Simulation summary

| formula | space group | system | theory | result |
|---|---|---|---|---|
| monoclinic HfO2 | P21/c | Nb on Hf's site next to interstitial F, charge -2, spin 1, about C1 symmetry, nucleus: Nb with 7 O at 2.07 to 2.33 Å, part of the defect and with the most spin | DFT-HSE06 | Voronoi spin population of the atom 1.482 electrons; s contribution to the site's PAW-sphere spin magnetisation 0.010 electrons; p-projected spin magnetization within the atom's PAW sphere 0.013 electrons; d-projected spin magnetization within the atom's PAW sphere 1.418 electrons |
| β-Si3N4 | P63/m | O on N's site next to Si on N's site, charge -1, spin 1/2, on the N site with 3 Si at a mean 1.74 Å and the N site with 3 Si at a mean 1.74 Å, about C1 symmetry, nucleus: Si with 1 O at 1.66 Å, 2 N at 1.73 to 1.75 Å and 1 Si at 2.17 Å, 3.22 Å from the atom with the most spin | DFT-HSE06 | Voronoi spin population of the atom 0.017 electrons; s contribution to the site's PAW-sphere spin magnetisation 0.003 electrons; p-projected spin magnetization within the atom's PAW sphere 0.007 electrons; d-projected spin magnetization within the atom's PAW sphere 0.001 electrons |
| monoclinic ZrO2 | P21/c | Tc on Zr's site, charge -1, spin 1, about C1 symmetry, nucleus: Tc with 6 O at 2.00 to 2.22 Å, part of the defect and with the most spin | r²SCAN on HSE06 geometries | Voronoi spin population of the atom 1.682 electrons |
| 3C-SiC | F-43m | magnesium-for-silicon substitution (Mg_Si), 3C polytype, charge +1, spin 3/2, about Td symmetry, nucleus: Si with 4 C at 1.88 to 1.89 Å, 3.58 Å from the atom with the most spin, mean of 6 alike | PBEsol on HSE06 geometries | Voronoi spin population of the atom 0.000 electrons |